First-principles data

At the PBEsol level, triclinic Be2Nb2O7 in P-1 shows a G-modulus of 83 GPa and a modulus of elasticity in tension of 214 GPa.